Simulation summary

- bare Ir(111), surface Ir atom (bonded to 9 Ir, and to N of the adsorbate; 0.1 Å above the adsorbate-free surface's top heavy atom; one of 2 alike) beside intact adsorbed Sn(NMe2)4, coverage 0.98 per nm²: r2SCAN on r2SCAN+rVV10 geometries (remark: partly dissociated, with a bond stretched by over 18%; at best metastable, as a reacted form is lower) Bader charge of Ir (ground state) 0.16 e, Bader charge of Ir (with the core hole, counting its charge) -0.01 e